DFT results

Mn$_3$Sn (space group Pmmn) by DFT-r2SCAN -> ΔH$_f$ -0.04 eV per atom
Sc$_5$Si$_2$Se$_2$ (space group Cmce) by DFT-r2SCAN -> ΔH$_f$ -1.25 eV per atom
Li$_6$CuO$_4$ (space group P4$_2$/nmc) by DFT-r2SCAN -> ΔH$_f$ -1.73 eV per atom
NaLiMn2F6 (space group R3) by r2SCAN+U -> ΔH$_f$ -2.99 eV per atom
Na$_4$PaU$_3$S$_8$ (space group R$\bar{3}$m) by DFT-r2SCAN -> ΔH$_f$ -1.74 eV per atom
K$_2$VCl$_4$F (space group P4/mmm) by r2SCAN+U+rVV10 -> ΔH$_f$ -2.20 eV per atom
Sc$_2$IrPt$_3$Sn$_4$ (space group P$\bar{4}$m2) by DFT-r2SCAN -> ΔH$_f$ -0.57 eV per atom
Ba$_4$Os$_6$O$_{18}$Cl (space group I23) by DFT-r2SCAN -> ΔH$_f$ -1.85 eV per atom
KPtS$_2$O$_9$ (space group P$\bar{1}$) by DFT-r2SCAN -> ΔH$_f$ -1.27 eV per atom
NaTl2YF6 (space group C2/m) by DFT-r2SCAN -> ΔH$_f$ -3.12 eV per atom
C$_{20}$H$_{12}$Cl$_2$N$_2$Pd (space group P$\bar{1}$) by r2SCAN+rVV10 -> ΔH$_f$ 0.07 eV per atom
MgNiPdAl (space group F$\bar{4}$3m) by DFT-r2SCAN -> ΔH$_f$ -0.59 eV per atom